[HSE06 hybrid DFT] zinc-blende boron nitride, interstitial Cr atom (Cr_i), in the lowest form on its migration path (remark: not checked against measurements): lowest principal value of the elastic dipole (positive if it expands the crystal) (charge +2, Fermi level at the valence band top) = 23.3 eV, middle principal value of the elastic dipole (positive if it expands the crystal) (charge +2, Fermi level at the valence band top) = 36.8 eV, highest principal value of the elastic dipole (positive if it expands the crystal) (charge +2, Fermi level at the valence band top) = 66.3 eV
[r2SCAN meta-GGA] wurtzite gallium mononitride, F–Mn defect pair (F_N–Mn_Ga), in its lowest form at each charge (remark: not checked against measurements): lowest principal value of the elastic dipole (positive if it expands the crystal) (charge -1, Fermi level at the valence band top) = 3.9 eV, middle principal value of the elastic dipole (positive if it expands the crystal) (charge -1, Fermi level at the valence band top) = 7.7 eV, highest principal value of the elastic dipole (positive if it expands the crystal) (charge -1, Fermi level at the valence band top) = 18.5 eV
[r2SCAN meta-GGA] monoclinic hafnium(IV) oxide, C–Sn defect pair (C_O–Sn_Hf), in its lowest form at each charge (remark: not checked against measurements): lowest principal value of the elastic dipole (positive if it expands the crystal) (charge +4, Fermi level at the valence band top) = 3.9 eV, middle principal value of the elastic dipole (positive if it expands the crystal) (charge +4, Fermi level at the valence band top) = 24.0 eV, highest principal value of the elastic dipole (positive if it expands the crystal) (charge +4, Fermi level at the valence band top) = 27.5 eV
[r2SCAN meta-GGA] β-Ga2O3 (C2/m), C on O's site next to Ca on Ga's site, in its lowest form at each charge (remark: the supercell may bias an open shell's anisotropy; not checked against measurements): lowest principal value of the elastic dipole (positive if it expands the crystal) (charge 0) = 8.7 eV, middle principal value of the elastic dipole (positive if it expands the crystal) (charge 0) = 19.2 eV, highest principal value of the elastic dipole (positive if it expands the crystal) (charge 0) = 20.5 eV